First-principles data

According to ωB97M-V//ωB97X-D3(BJ), the gas-phase ligand exchange Cu(dmap)2 + BH3 → CuH(dmap) + BH2OCH(CH2N(CH3)2)(CH3) (dmap: 1-dimethylamino-2-propoxide) (remark: not checked against measurements) has a transition-state enthalpy at 298 K (relative to the separated reactants, doublet path, step 1 of 2) of -138.3 kJ/mol.